Simulation summary

Q: What does RPBE//rev-vdW-DF2 give for the reaction N2O* → N2* + O* on Rh(111) precovered with 1.9 (EtCp) per nm² (1.57 nm² cell) (remark: no saddle was found on the path; the clean surface's cell may differ in width; the top lies below the separated reactants or products)?
A: The shift in the gas-referenced energy maximum of the proposed path relative to the clean surface is -0.13 eV.